Simulation summary

(001)-oriented NaHg surface (Cmcm), 5.4 Å thick layer by r2SCAN meta-GGA → density of states within about 0.2 eV of the Fermi level 0.428 states/eV per atom
nickel diantimonide (Pnnm), substitutional Pb on the Sb site, 1 in every 16 substituted by GGA-PBE → density of states within about 0.4 eV of the Fermi level 0.444 states/eV per atom
(11-20)-oriented Hg2PBr surface (R3m), 6.5 Å thick layer by GGA-PBE → ionization energy 5.76 eV
caesium hexafluoromanganate(IV) (Fm-3m) by GGA-PBE → largest spin moment on one atom 2.831 μB